First-principles data

Within PBEsol, the (110) surface of Mg2FeGa3 [Cmcm] (9.0 Å film) is found to have a D(E) averaged from about 0.2 eV below to about 0.2 eV above E$_F$ of 0.439 states/eV per atom, a spin polarization near E$_F$ of -19.22 % and a largest atomic spin magnetic moment of 1.764 Bohr magnetons.

The Ti$_{\mathrm{Zr}}$ defect in ZrNi$_2$Si$_2$ [I4/mmm] (1/5 substitution) was studied in vdW-DF, where its D(E) averaged from about 0.4 eV below to about 0.4 eV above E$_F$ equals 0.639 states/eV per atom.